Simulation summary

When an O atom (in H3OSi; bonded to H and Si, and to Hf of the surface) of the adsorbed product of the step O-SiH2(NHtBu)* + H2O → O-SiH2(OH)* + tBuNH2 (earlier: SiH2(NHtBu)2 binds at O-H and loses NHtBu as tBuNH2) on hydroxylated monoclinic HfO2 (-111) facet with 2.3 terminal OH and 2.3 μ-OH groups per nm² (coverage 0.76 per nm²) is calculated with r2SCAN ΔSCF on r2SCAN+rVV10 geometries (remark: not checked against measurements; the product may have lower forms), the O 1s binding energy shift relative to O bonded to 2 H in gas-phase H2O is -1.97 eV, the initial-state part of BE(O 1s) − BE(1s of O bonded to 2 H in H2O gas) is 0.85 eV and the final-state contribution to the O 1s core-level shift relative to O bonded to 2 H in gas-phase H2O is -2.82 eV.
We ran PBEsol ΔSCF on r2SCAN+rVV10 geometries on an O atom (in C9H17N2O3Zr; bonded to C and O; accepting an H bond from O; one of 2 alike) of the adsorbed product of the step O-Zr(C5H5)(NMe2)2* + O3 → O-Zr(NMe2)2(C5H5O3)* (earlier: ZrCp(NMe2)3 binds at O-H and loses NMe2 as HNMe2) on α-cristobalite SiO2(101) with 4.9 single silanols per nm² (coverage 0.61 per nm²) (remark: not checked against measurements; the product may have lower forms; less sure, as electrons probably drifted into a level that the hole pulls down) and found that its O 1s core-level shift (CLS) from O bonded to O in the free O3 molecule is -2.46 eV.
When an O atom (bonded to 1 Si at 1.80 Å and 2 Al at 1.84 to 1.95 Å; 1.8 Å from the defect's centre; 1.6 Å into the amorphous Al2O3 from the interface) at a Si dangling bond (backed by two Si and one O) (charge +1; 0.1 Å into the Si from the interface) in a stack of Al2O3 on Si(001) is calculated with HSE06 ΔSCF (remark: atoms' shifts narrowly missed their lab check; one small model of the interface), the O 1s CLS vs. mean BE inside defect-free a-Al2O3 is 1.16 eV.
We ran HSE06 ΔSCF on r2SCAN geometries on an O atom (of a hydroxyl; neighbours In at 2.20 Å (which has 6 O), In at 2.21 Å (5 O); H at 1.002 Å; 1.0 Å from the defect) at interstitial H (charge +1; as a hydroxyl; nearest metals In at 2.4 Å, In at 2.6 Å, Ga at 3.0 Å, In at 3.1 Å and In at 3.3 Å) in a-In–Ga–Zn–O with cation ratio In:Ga:Zn = 3:2:1 (remark: a learned potential made the glass; without the cell's charged background, about 0.2 eV higher per unit of positive charge) and found that its O 1s chemical shift in binding energy, referenced to the average of all O sites in the defect-free film is 0.92 eV.
When an O atom (neighbours Zn at 1.90 Å (which has 5 O), Zn at 1.99 Å (5 O), In at 2.12 Å (6 O), In at 2.27 Å (5 O)) in amorphous oxide of In and Zn in the atomic ratio 1:2 (defect-free, quenched sample 7) is calculated with r2SCAN ΔSCF (remark: not checked against measurements; a learned potential made the glass), the O 1s chemical shift in binding energy, referenced to the average of all O sites in the defect-free film is 0.01 eV.
We ran HSE06 ΔSCF on an O atom (bonded to 1 Si at 1.70 Å, 1 Ga at 1.99 Å and 1 In at 2.14 Å; bonded to the added Si; 3.3 Å into the amorphous InGaZn4O7 from the interface) at Si on Zn's site with added H (charge +3; 3.7 Å into the amorphous InGaZn4O7 from the interface) in a stack of amorphous HfO2/amorphous InGaZn4O7 heterostructure (remark: atoms' shifts narrowly missed their lab check; one small model of the interface; includes a wider rearrangement of the stack) and found that its O 1s core-level shift relative to the same atom in the defect-free structure is 2.17 eV.
We ran r2SCAN ΔSCF on an O atom (neighbours Ga at 1.87 Å (which has 4 O), Zn at 2.01 Å (5 O), In at 2.16 Å (5 O); 2.61 Å from the defect) at interstitial H (charge -1; as H on metal; nearest metals Zn at 1.6 Å, Ga at 1.8 Å, In at 2.8 Å, In at 3.1 Å and In at 3.3 Å) in amorphous In-Ga-Zn oxide (In:Ga:Zn = 2:1:2) (remark: not checked against measurements; a learned potential made the glass; usually not the lowest form at this charge; without the cell's charged background, about 0.2 eV higher per unit of positive charge) and found that its O 1s chemical shift in binding energy, referenced to the average of all O sites in the defect-free film is -0.82 eV.
We ran HSE06 ΔSCF on an O atom (bonded to 3 Al at 1.81 to 1.88 Å; 5.4 Å from the defect's centre; 3.2 Å into the amorphous Al2O3 from the interface at the Ga face (0001) of GaN) at an O vacancy (charge 0; 1.1 Å into the amorphous Al2O3 from the interface at the Ga face (0001) of GaN) in a stack of Al2O3/GaN(0001) interface (remark: atoms' shifts narrowly missed their lab check; one small model of the interface; the glass has partly ordered; not converged with the cell's size) and found that its O 1s CLS vs. mean BE inside defect-free a-Al2O3 is -0.49 eV.